According to r2SCAN ΔSCF on r2SCAN+rVV10 geometries, a C atom (bonded to H and C, and to Si of the surface; one of 2 alike) of intact adsorbed C2H2 on bare Si(100), with buckled dimers (p(2×2)) (coverage 0.85 per nm²) (remark: not checked against measurements; less sure, as electrons probably drifted into a level that the hole pulls down) has a ΔEB(C 1s) relative to gas-phase C2H2 (C bonded to H and C) of -2.58 eV and a final-state (screening) part of the C 1s shift (relative to C bonded to H and C in gaseous C2H2) of -3.42 eV. At the r2SCAN with semicore states level, an O atom (bonded to 1 Ga and 3 Zn at 1.86 to 2.19 Å) in amorphous In-Ga-Zn-O (In:Ga:Zn = 1:1:2) (defect-free, quenched sample 4) (remark: such values missed their lab check; a learned potential made the glass; the sign means little, as η is near 1) shows a NQCC C_Q for ¹⁷O of -2.98 MHz. According to rev-vdW-DF2//r2SCAN+rVV10, the reaction SiH4(g) → SiH3* + H* (dissociative adsorption) at the two atoms of one dimer (bare Si and bare Si) on clean Si(001)-(2×1) surface with a nearby C atom in the nearest equivalent top site without a bond to the reaction site (2.36 nm² cell) (remark: not checked against measurements) has an energy of adsorption before reaction, with negative values for bound states of -0.34 eV and a product energy referenced to the separated reactants of -2.07 eV. According to HSE, V_O near the nitrided SiO2/polar-face 4H-SiC interface (3.9 Å into the amorphous SiO2 from interface 1, the Si face, (0001), of 4H-SiC against nitrided SiO2, at a site bonded to 2 Si) (remark: one site in one model; this method missed its lab check) has an isotropic Si-29 hyperfine coupling constant of the atom with the largest spin density, charge state -1 of -1065.0 MHz. According to transition-state theory on optB88-vdW//r2SCAN+rVV10, the reaction Mo(CO)6 → MoC6O6(NH2)* (in which the surface's Si-N bond parts, with what it took from the surface in brackets) at a full inhibitor layer of methanesulfonic acid (bound by MeSO3H + NH2* → CH3SO3* + NH3; 3.4 per nm²) on a-Si3N4 with 4.3 NH2/nm² and 4.3 NH/nm² (1.16 nm² cell, gas at 10 Pa) (remark: not checked against measurements; an unconfirmed saddle; its edge-sharing tetrahedra may be unusually reactive; one patch of a glass that a learned potential made; the slab has a lower form; with estimated vibrations) has a common logarithm of the forward reaction rate coefficient (per second, from the adsorbed state) at 250 °C of -11.6. According to r2SCAN+rVV10, polar Pca2₁ ZrO2 with cation-site fractions of 6.25% Y and 6.25% Ta ((001) film at 0% biaxial strain, one quasi-random Zr28Y2Ta2O64 cell, uniform polarization reversal with the polar and spacer layers swapping roles) (remark: not checked against measurements) has a polarisation switching barrier of 36.0 meV per formula unit, an E_reversed − E_initial (dopants fixed in place) of -2.0 meV per formula unit and a Ps along c (ΔP/2) of 53.1 μC cm⁻². According to vdW-DF2, SiMe4 adsorbed on bare TiN(100) (coverage 0.86 per nm², intact) (remark: the same calculation in r2SCAN+rVV10 missed its lab check) has an adsorption energy, negative when adsorption is favourable of -0.39 eV. At the transition-state theory on rev-vdW-DF2//r2SCAN+rVV10 (no better than guessing on published processes) level, the initial uptake of HfCl4 after the inhibitor acetylacetone (enol) (100 Pa; a full layer wherever it stays) on bare Cu(111) surface against a hydroxylated ZrO2(-111) surface of the monoclinic phase, with 4.5 bridging OH per nm² (precursor at 10 Pa) (remark: this method missed its lab check on sticking probabilities; first steps on ideal surfaces, not a film's selectivity; the limits are for a further step that takes 1 s or no time; this approach missed its lab check on selectivity; uptake on Cu(111) may be too high; uptake on ZrO2 is rough) shows a lower limit of log10 of the uptake-rate ratio Cu(111)/ZrO2 at 150 °C of 2.4, a lower limit of log10 of the uptake-rate ratio Cu(111)/ZrO2 at 250 °C of -0.3, a lower limit of log10 of the uptake-rate ratio Cu(111)/ZrO2 at 350 °C of -2.1, an upper end of the range of log10(rate on Cu(111) / rate on ZrO2) for uptake at 150 °C of 11.2, an upper end of the range of log10(rate on Cu(111) / rate on ZrO2) for uptake at 250 °C of 9.9 and an upper end of the range of log10(rate on Cu(111) / rate on ZrO2) for uptake at 350 °C of 8.9. According to HSE, rock-salt zirconium monoarsenide (r2SCAN structure) (remark: the lattice has imaginary phonons at 295 K in one or more functionals) has a ballistic conductance per unit area across the (001) plane of 0.640 ×10¹⁵ S/m², a ballistic conductance per unit area across the (110) plane of 0.730 ×10¹⁵ S/m² and a ballistic conductance per unit area across the (111) plane of 0.775 ×10¹⁵ S/m². At the GGA-PBEsol level, B randomly substituted for C in TaC (tantalum(IV) carbide) (space group #225) (2.9 per 100 lattice sites, or 6% of the C sites) shows a ρ of 14.5 g/cm3 and a volume change relative to the perfect crystal with the same number of lattice sites (uncertainty at least 0.5 percentage points) of 0.5 %. At the RPBE on r2SCAN+rVV10 geometries level, one Ni atom on a free-standing graphene membrane with an O-substituted one-ring nanopore (6 C atoms missing, 6 rim atoms replaced by O) (remark: the same calculation in r2SCAN+rVV10 missed its lab check) shows an adsorption energy at the most stable site, relative to the isolated atom (positive = bound) of 0.73 eV and an energy at the most stable site relative to an adatom on the pristine sheet of 0.02 eV. According to r2SCAN on HSE06 geometries, a Ge atom occupying a Hf lattice site (GeHf) in ordered Hf0.5Zr0.5O2 (space group #7) (polar orthorhombic phase, Hf and Zr in alternate (001) planes, charge +1, spin 1/2, about C1 symmetry, nucleus: Hf with 7 O at 2.09 to 2.25 Å, 3.7 Å from the atom with the most spin) (remark: the isotropic part lacks core polarization) has an A_iso(¹⁷⁷Hf) of -9.72 MHz and a ¹⁷⁷Hf dipolar HFC A_dip (A∥ = A_iso + 2A_dip) of 0.16 MHz. At the ωB97X-D3(BJ) level, gaseous TiCpH3⁻ (doublet, anion of: (cyclopentadienyl)trihydridotitanium) shows a Hirshfeld charge q(Ti) of 0.06 e, a Hirshfeld (stockholder) charge of coordinated cyclopentadienyl of -0.33 e, a Hirshfeld charge of the least positive terminal H on the central Ti of -0.26 e, a most positive Hirshfeld partial charge on a single terminal H at the Ti centre of -0.23 e, a Hirshfeld atomic spin population of titanium of 0.91 and a cyclopentadienyl ligand spin population from Hirshfeld analysis of 0.08. According to r2SCAN+rVV10, one Zn atom on free-standing pristine monolayer 1T-ZrS2 (where it lands) (remark: the spin state depends on the k-mesh) has a Hirshfeld spin population of Zn, N↑ − N↓ of 0.03 μB and a spin moment of the whole cell (N↑ − N↓) of 2 μB. At the RPBE//rev-vdW-DF2 level, the surface reaction CH3F_ads → CH3_ads + F_ads on single-crystal Ru(0001) (remark: not checked against measurements) shows a reaction energy with each species adsorbed separately of -0.82 eV. According to harmonic transition-state theory on r2SCAN+rVV10//rev-vdW-DF2, the reaction (MeCp)* + O* → cyclo[C(CH2)CHCHCHCH]* + OH* on Rh(211) (remark: the same calculation in rev-vdW-DF2 missed its lab check on barriers; the slab's lower magnetic state isn't used) has a lg(kf/s⁻¹) at 200 °C, site-normalised, unit coverages of 2.9, a lg(kf/s⁻¹) at 300 °C, site-normalised, unit coverages of 4.6, a lg(kf/s⁻¹) at 400 °C, site-normalised, unit coverages of 5.8 and a 300 °C reverse rate constant per site at unit coverages, log10(k/s⁻¹) of -0.2.